crystal	symmetry	system	method	remark	result
amorphous Al2O3 bearing 7.2 fluorine atoms per square nanometer	-	F atom (bonded to C; F-C 1.35 Å) of intact adsorbed hexafluorobutadiene, surface coverage 0.90 nm⁻²	HSE06 ΔSCF on r2SCAN+rVV10 geometries	not checked against measurements; one small patch, and a learned potential made the glass; the surface is metastable, as it has a lower form	core-level F 1s binding-energy shift (relative to F bonded to C in gaseous C4F6, 1.35 Å from its heavy neighbour) 0.16 eV
2-atom Fe nanocluster on β-Si3N4(10-10) whose surface holds 4.5 NH2 and 4.5 NH per nm²	-	putative global minimum, unreacted with the surface	DFT (PBEsol)	the same calculation in r2SCAN+rVV10 missed its lab check; the flat form isn't level	energy per atom relative to the bulk metal 3.29 eV; binding energy per atom against free atoms (positive if bound) 2.36 eV
perovskite-type SrHfO3 with 1 Zn on the Hf sublattice and 1 vacancy on the O sublattice per 8 formula units	-	minimum-energy configuration among those sampled, fully optimized, P1 symmetry, a ≤ b ≤ c in pseudocubic notation	DFT-LDA	the same calculation in r2SCAN+rVV10 missed its lab check	soft-mode frequency along a 130 cm-1; soft-mode frequency along b 201 cm-1; soft-mode frequency along c 213 cm-1; soft-mode share of the ionic permittivity along a 0.11; soft-mode share of the ionic permittivity along b 0.14; soft-mode share of the ionic permittivity along c 0.09
amorphous mixed oxide of indium, gallium and zinc in the atomic proportions 2:1:2	-	O atom (bonded to 2 Ga and 1 Zn at 1.82 to 2.01 Å), pristine structure from quench run 5	LAK on r2SCAN geometries	such values missed their lab check; a learned potential made the glass	quadrupole coupling C_Q of ¹⁷O 5.25 MHz
monoclinic O2Zr	-	Sc_Zr-Cl_O pair, charge 0, on the O site with 3 Zr at 2.05 to 2.16 Å, atom: Sc with 6 O at 2.03 to 2.56 Å and 1 Cl at 2.39 Å, part of the defect	HSE06 ΔSCF on r2SCAN geometries	such values missed their lab check, which had only other elements	core-level Sc 2p binding-energy shift (relative to Sc on Zr's site at charge -1) 0.13 eV
HCOOH* → COOH* + H* step on an Rh(111) slab with 2.5 Me-amd per nm² already adsorbed	-	1.57 nm² cell, Me-amd: N,N'-dimethylacetamidinate	optB88-vdW//rev-vdW-DF2	the same calculation in rev-vdW-DF2 missed its lab check on clean surfaces' barriers; the barrier may be too high, as the path starts above the reactants' lowest state; any barrier to entering the layer is left out	energy of the transition state relative to the gas-phase reactant -0.52 eV
the aqueous oxidation of the Si-C bond of Si(OH)2F-CH2SiH3 (a cluster model of SiC or SiCO) by H2O2	-	3 further explicit waters, etchant at 1 mol/L, multistep oxidation	LC-ωPBE-D3(BJ)/SMD//B3LYP-D4	this method missed its lab check; the change with temperature is unreliable	log10 of the Eyring rate per bond in s⁻¹ (80 °C, 1 mol/L of etchant) -13.6
Ti	P63/mmc	Fe_i diffusion	PBEsol on r2SCAN geometries	the same calculation in r2SCAN missed its lab check	energy of the highest saddle above the substitutional guest 0.61 eV
amorphous mixed oxide of indium, gallium and zinc in the atomic proportions 2:3:1	-	In atom (neighbours O at 2.06, 2.13, 2.13 and 2.18 Å; nearest metal Ga at 3.11 Å; 2.47 Å from the defect) at an O vacancy holding one H (charge 0; as H on metal; the missing O was bonded to 2 In and 2 Ga; nearest metals Ga at 2.0 Å, Ga at 2.0 Å, In at 2.5 Å, In at 2.5 Å and In at 3.5 Å)	HSE06 on r2SCAN geometries	a learned potential made the glass; this form is never the stable one in HSE06	net s spin on the atom (in its PAW sphere) 0.007 electrons; net p spin on the atom (in its PAW sphere) 0.011 electrons; net d spin on the atom (in its PAW sphere) 0.008 electrons
splitting of the silicon model compound SiH2(OH)-SiH3 at the Si-Si bond by the NH2O⁻ anion in water	-	extra explicit waters: 3, etchant: 1 M, mechanism: associative	DLPNO-CCSD(T)/CBS//B3LYP-D4 plus ωB97M-V/SMD solvation	this method missed its lab check; the change with temperature is unreliable	log10 of the Eyring rate per bond in s⁻¹ (80 °C, 1 mol/L of etchant) 7.9
α-GaN	-	Sn_Ga-Fe_Ga pair, charge 0, spin 2, about Cs symmetry, nucleus: Sn with 4 N at 2.00 to 2.07 Å, part of the defect, 3.25 Å from the atom with the most spin	HSE06 hybrid DFT	the isotropic part lacks core polarization	isotropic ¹¹⁹Sn hyperfine coupling a 9.06 MHz; axial ¹¹⁹Sn hyperfine coupling b (A∥ = a + 2b) -0.83 MHz
amorphous HfO2 with 6.7 F per nm²	-	C atom (bonded to 3 H and N; one of 8 alike) of intact adsorbed Hf(NMe2)4, coverage 0.84 per nm²	r2SCAN ΔSCF on r2SCAN+rVV10 geometries	its lab check passed, but had no case like this; one small patch, and a learned potential made the glass; the surface is metastable, as it has a lower form	core-level C 1s binding energy (from the vacuum level of the adsorbate-free surface, calibrated to one measured line) 291.54 eV
3C-CSi	-	Pt_Si, charge state +1, 1 unpaired electron, free-carrier scattering neglected	r2SCAN + T-matrix and Boltzmann transport	this method missed its lab check on dopants that give free carriers; the defect's scattering is probably a little low; leaves out scattering by the defect's spin or reorientation; rough, as its electronic state depends on the k-points; sensitive to a small gap between the defect's levels	threshold defect concentration (lowering the lattice thermal conductivity at 300 K by 10%) 2.6e+17 cm⁻³; threshold defect concentration (lowering the lattice thermal conductivity at 300 K by 50%) 9.6e+18 cm⁻³
single Mg atom adsorbed at the B step edge (triangular microfacet) of Au(111)	-	-	transition-state theory on PBEsol with r2SCAN+rVV10's prefactor	the same calculation in r2SCAN+rVV10 missed its lab check on barriers; only a scale, as the barrier is under 3 kT	rate per path of hopping on the terrace (100 °C) 1.2e+11 s⁻¹; rate per path of hopping on the terrace (250 °C) 2.7e+11 s⁻¹; rate per path of hopping on the terrace (400 °C) 4.3e+11 s⁻¹
m-HfO2(010) between Mo(110) electrodes	-	O atom (bonded to 4 Hf at 2.09 to 2.21 Å; 2.6 Å from the defect's centre; 4.0 Å into the monoclinic HfO2(010) from the electrode's outer plane) at interstitial O (1.5 Å outside the electrode's outer plane) in a stack	r2SCAN ΔSCF	atoms' shifts narrowly missed their lab check; one small model of the interface; the oxide's binding energies are probably too high	core-level O 1s binding energy (from the Fermi level, calibrated to one measured line) 531.62 eV
elementary step Ru(dmpd)2* → Ru(CH3C(CH)CHC(CH2)CH3)(dmpd)* + H* on CO-precovered Ru(0001) (7.5 CO/nm²)	-	1.59 nm² cell, dmpd: 2,4-dimethylpentadienyl	RPBE//rev-vdW-DF2	any barrier to entering the layer is left out	energy of the transition state relative to the gas-phase reactant 3.69 eV
gas-phase adduct of SiF(OCH3)3 with HF preceding protonolysis to SiF2(OCH3)2 and CH3OH	-	multiplicity = 1	PBE0-D3(BJ)//ωB97X-D3(BJ)	not checked against measurements	enthalpy at 298 K relative to the separated reactants -35.1 kJ/mol
amorphous gallium-zinc oxide (2:1 Ga:Zn)	-	O atom (bonded to 3 Ga; 3.65 Å from the defect) at interstitial H (charge -1; as a hydroxyl; nearest metals Ga at 2.4 Å, Zn at 2.6 Å, Zn at 2.7 Å, Zn at 3.1 Å and Ga at 3.2 Å)	r2SCAN meta-GGA	such values missed their lab check; a learned potential made the glass; metals trap two of the electrons	quadrupole coupling C_Q of ¹⁷O 4.88 MHz; field-gradient asymmetry η 0.46
ZrO2:(Sc,H) in the polar Pca2₁ phase, 6.25% cation-site Sc and 3.12% anion-site H	-	σ = 0, single SQS configuration, Zr30Sc2O62H2	r2SCAN+rVV10	-	effective coordination number of Sc 6.9; mean bond length of Sc 2.154 Å; effective coordination number of Zr 6.8; mean bond length of Zr 2.144 Å; effective coordination number of O 3.4; mean bond length of O 2.142 Å
an extra Ir atom in amorphous AlN	-	charge 0, mean over cells' lowest sites	DD-PBE0 on r2SCAN geometries	not checked against measurements; a learned potential made the glass	solution energy (against a free Ir atom) -4.35 eV
Ir	Fm-3m	Mn_Ir + N_i defect complex, periodic simulation cell of 108 sites	r2SCAN meta-GGA	not checked against measurements; the functionals find different magnetic states	binding energy (of the most stable configuration found, positive if they attract) 0.557 eV
gaseous Si(OH)(OtBu)	-	name: (tert-butoxo)(hydroxo)silicon	binary-encounter-Bethe (BEB) theory on G0W0 levels//ωB97X-D3(BJ)	not checked against measurements	electron-impact ionization rate coefficient (Maxwellian electrons, kT = 2 eV) 4e-16 m³/s; electron-impact ionization rate coefficient (Maxwellian electrons, kT = 3 eV) 3.4e-15 m³/s; electron-impact ionization rate coefficient (Maxwellian electrons, kT = 5 eV) 2.3e-14 m³/s; electron-impact ionization rate coefficient (Maxwellian electrons, kT = 10 eV) 1.2e-13 m³/s
amorphous gallium-zinc oxide (1:2 Ga:Zn)	-	Zn atom (bonded to 4 O at 1.93 to 2.09 Å), pristine structure from quench run 5	r2SCAN with semicore states	such values missed their lab check; a learned potential made the glass	quadrupole coupling C_Q of ⁶⁷Zn -23.5 MHz
second intermediate in the aqueous cleavage of the Si-H bond of Si(SiH3)2(OH)-H (a cluster model of silicon) by water (helped by H3PO4)	-	3 further explicit waters, etchant at 1 mol/L, associative path; at this point: adduct	B3LYP-D4/C-PCM	-	Si-H distance (bond to the leaving group) 1.578 Å
HOCl + SiH(SiH3)2(OSiH3) → HCl + SiH(SiH3)(OSiH3)2 (in water)	-	1 M in pure H2O, no dissociation, no explicit solvent waters	PBE0-D3(BJ)/SMD//B3LYP-D4	checked against only a few measurements	Gibbs energy of reaction at 25 °C -417.6 kJ/mol
clean AlN(000-1) with a 2×2 Al-adatom reconstruction	-	reaction GaH(g) → GaH* (adsorption of a growth species), cell cross-section 1.00 nm² parallel to the surface	RPBE//r2SCAN+rVV10	not checked against measurements; a bond of the slab itself opens	adsorption energy (negative if bound) -1.66 eV
amorphous In-Ga-Zn oxide (In:Ga:Zn = 1:3:6)	-	O atom (neighbours Zn at 1.85 Å (which has 3 O), Ga at 1.96 Å (5 O), Zn at 1.98 Å (4 O), Zn at 2.10 Å (4 O); 3.27 Å from the defect) at an O vacancy (charge 0; the missing O was bonded to 4 Zn; nearest metals Zn at 1.6 Å, Zn at 1.8 Å, Zn at 1.9 Å, Zn at 2.6 Å and Ga at 3.5 Å), 1 eV broadening, energy scale calibrated to ZnO's measured peak	r2SCAN with a full core hole	not checked against measurements; a learned potential made the glass	peak cross-section of the O K-edge absorption (1st of 3 peaks) 0.81 Mb; peak cross-section of the O K-edge absorption (2nd of 3 peaks) 0.93 Mb; peak cross-section of the O K-edge absorption (3rd of 3 peaks) 0.58 Mb
SiO2 (amorphous, surface OH: 4.1 nm⁻²)	-	band of the bend of OH bonded to Si (mixed with the rock of CH3 bonded to C; rock of CH2 bonded to C and N; the higher in wavenumber of 2 such; 2 modes per cell) at the reacting site after the step O-H* + SiMe3(NEt2) → O-SiMe2(NEt2)* + CH4, cell covering 1.5 square nanometres	rev-vdW-DF2	not checked against measurements; one small patch, and a learned potential made the glass; the product may have lower forms	infrared intensity (per cell, field normal to the surface) 31 km/mol
antipolar Pbca-HfO2 with 6.25% of the host cations replaced by yttrium and 1.56% of the oxygen sites left vacant to compensate	-	-3% biaxial strain relative to the polar phase's (111) plane, lowest-energy orientation for this phase, one Hf30Y2O63 SQS cell	HSE06 on r2SCAN+rVV10 geometries	not checked against measurements	highest filled level relative to the polar Pca21 film's (aligned at the anions) -0.18 eV; lowest empty level relative to the polar Pca21 film's (aligned at the anions) 0.46 eV
Cu substituting for Ni at the Si-terminated NiSi2(111)/Ti-terminated TiN(111) coincidence interface	-	1 solute per 0.88 nm², 7:12 surface unit cell match, twist angle 10.9°, TiN strain -2.8% and -2.8%	r2SCAN meta-GGA	this method missed its lab check; an idealized interface, with no sites tried inside the TiN; the conductor would break within itself first	Rice-Wang change in the work of separation per solute atom (negative if embrittling) (solute on the NiSi2 fracture surface) 0.24 eV; change in the work of separation per area (solute on the NiSi2 fracture surface) 0.04 J/m²
CH3CH2I* dissociating into CH2CH2I* and H* on Mo (110) precovered with 1.1 methylbenzene per square nanometre	-	1.75 nm² of surface per periodic cell	optB88-vdW//rev-vdW-DF2	the same calculation in rev-vdW-DF2 missed its lab check on clean surfaces' barriers; the path may rise further; any barrier to entering the layer is left out; only an estimate, as no saddle converged; further bonds break past the saddle; the top lies below the separated reactants or products	energy of the transition state relative to the gas-phase reactant -1.17 eV
diamond (C)	-	S_C-S_C pair, charge +1, spin 1/2, about C2h symmetry, nucleus: C with 4 C at 1.52 to 1.56 Å, 2.91 Å from the atom with the most spin, mean of 4 alike	PBEsol on HSE06 geometries	-	isotropic ¹³C hyperfine coupling a 13.9 MHz; axial ¹³C hyperfine coupling b (A∥ = a + 2b) 0.49 MHz; net spin on the atom (in its Voronoi cell) 0.004 electrons